Calculations on Sr2AgZn7 (space group P-4m2) with r²SCAN yield a width of the hyperbolic frequency range of 0.00 eV and a mean interband ε″ (800–2500 nm) of 37.

With r²SCAN, we obtain for Y3Au4Al4 (space group Immm) a width of the hyperbolic frequency range of 0.00 eV and a mean interband ε″ (800–2500 nm) of 34.

Calculations on BaSr$_{2}$Sn$_{6}$ (space group P6/mmm, no. 191) with r²SCAN yield a width of the hyperbolic frequency range of 0.00 eV and a mean interband ε″ (800–2500 nm) of 28.

Calculations on NbMo (space group Imma, no. 74) with r²SCAN yield a width of the hyperbolic frequency range of 0.00 eV and a mean interband ε″ (800–2500 nm) of 44.

With r²SCAN, we obtain for Sr$_{2}$AuZn$_{4}$Ga$_{3}$ (space group P$\bar{4}$m2, no. 115) a width of the hyperbolic frequency range of 0.00 eV and a mean interband ε″ (800–2500 nm) of 36.

Calculations on Ca$_{3}$Mg$_{2}$Pt$_{3}$In (space group Amm2, no. 38) with r²SCAN yield a width of the hyperbolic frequency range of 0.00 eV and a mean interband ε″ (800–2500 nm) of 33.

With r²SCAN, we obtain for La$_{3}$Ag$_{2}$Zn$_{2}$ (space group Immm, no. 71) a width of the hyperbolic frequency range of 0.00 eV and a mean interband ε″ (800–2500 nm) of 51.

With r²SCAN, we obtain for La2YAg6 (space group P6/mmm) a width of the hyperbolic frequency range of 0.00 eV and a mean interband ε″ (800–2500 nm) of 40.

With r²SCAN, we obtain for Zr$_{4}$CSb$_{2}$N (space group P$\bar{3}$m1, no. 164) a width of the hyperbolic frequency range of 0.00 eV and a mean interband ε″ (800–2500 nm) of 33.

Calculations on ScRh$_{3}$ (space group P6$_{3}$/mmc, no. 194) with r²SCAN yield a width of the hyperbolic frequency range of 0.00 eV and a mean interband ε″ (800–2500 nm) of 51.

Calculations on NiZnGa (space group Amm2, no. 38) with r²SCAN yield a width of the hyperbolic frequency range of 0.00 eV and a mean interband ε″ (800–2500 nm) of 16.

Calculations on ScNiIn2 (space group Cmcm) with r²SCAN yield a width of the hyperbolic frequency range of 0.00 eV and a mean interband ε″ (800–2500 nm) of 29.

Calculations on CoNiCu (space group P4/nmm, no. 129) with r²SCAN yield a width of the hyperbolic frequency range of 0.00 eV and a mean interband ε″ (800–2500 nm) of 44.

With r²SCAN, we obtain for Ag$_{2}$Zn$_{2}$Ga$_{5}$ (space group P$\bar{1}$, no. 2) a width of the hyperbolic frequency range of 0.00 eV and a mean interband ε″ (800–2500 nm) of 58.

Calculations on Sc$_{6}$Rh$_{5}$In (space group Immm, no. 71) with r²SCAN yield a width of the hyperbolic frequency range of 0.00 eV and a mean interband ε″ (800–2500 nm) of 40.

With r²SCAN, we obtain for LaY$_{2}$Si$_{4}$ (space group Immm, no. 71) a width of the hyperbolic frequency range of 0.00 eV and a mean interband ε″ (800–2500 nm) of 29.

Calculations on LaNi2Zn4 (space group P42/mnm) with r²SCAN yield a width of the hyperbolic frequency range of 0.00 eV and a mean interband ε″ (800–2500 nm) of 37.

With r²SCAN, we obtain for Ta4AuGaC2 (space group P-6m2) a width of the hyperbolic frequency range of 0.19 eV and a mean interband ε″ (800–2500 nm) of 37.

With r²SCAN, we obtain for YPtCuGe2 (space group I-4m2) a width of the hyperbolic frequency range of 0.00 eV and a mean interband ε″ (800–2500 nm) of 23.

Calculations on Sr2Pd3AuGe4 (space group P-4m2) with r²SCAN yield a width of the hyperbolic frequency range of 0.00 eV and a mean interband ε″ (800–2500 nm) of 36.

Calculations on La$_{2}$Rh$_{3}$Al$_{5}$ (space group Ibam, no. 72) with r²SCAN yield a width of the hyperbolic frequency range of 0.00 eV and a mean interband ε″ (800–2500 nm) of 37.

Calculations on MgRhZn (space group Amm2, no. 38) with r²SCAN yield a width of the hyperbolic frequency range of 0.00 eV and a mean interband ε″ (800–2500 nm) of 28.

With r2SCAN+rVV10, we obtain for Sn5Sb4Se (space group I4/mmm) a width of the hyperbolic frequency range of 0.00 eV and a mean interband ε″ (800–2500 nm) of 56.

With r²SCAN, we obtain for CaYAu$_{2}$ (space group Amm2, no. 38) a width of the hyperbolic frequency range of 0.00 eV and a mean interband ε″ (800–2500 nm) of 43.

Calculations on LaNiRh$_{2}$ (space group R$\bar{3}$m, no. 166) with r²SCAN yield a width of the hyperbolic frequency range of 0.00 eV and a mean interband ε″ (800–2500 nm) of 59.

Calculations on SrRhPtSn$_{2}$ (space group P4/nmm, no. 129) with r²SCAN yield a width of the hyperbolic frequency range of 0.00 eV and a mean interband ε″ (800–2500 nm) of 38.

With r²SCAN, we obtain for Mg$_{6}$Ni$_{2}$Rh (space group Immm, no. 71) a width of the hyperbolic frequency range of 0.00 eV and a mean interband ε″ (800–2500 nm) of 38.

Calculations on SrRhCuAs$_{2}$ (space group I$\bar{4}$m2, no. 119) with r²SCAN yield a width of the hyperbolic frequency range of 0.00 eV and a mean interband ε″ (800–2500 nm) of 30.

Calculations on La$_{4}$GaSe$_{2}$S (space group P2/m, no. 10) with r2SCAN+rVV10 yield a width of the hyperbolic frequency range of 0.00 eV and a mean interband ε″ (800–2500 nm) of 19.

With r²SCAN, we obtain for Y$_{3}$Cu$_{9}$Zn$_{2}$ (space group Immm, no. 71) a width of the hyperbolic frequency range of 0.00 eV and a mean interband ε″ (800–2500 nm) of 49.

With r2SCAN+rVV10, we obtain for SnAsN (space group P2$_{1}$/c, no. 14) a width of the hyperbolic frequency range of 1.18 eV and a mean interband ε″ (800–2500 nm) of 1.6.

Calculations on YbNi2Zn3 (space group P6/mmm) with r²SCAN yield a width of the hyperbolic frequency range of 0.00 eV and a mean interband ε″ (800–2500 nm) of 41.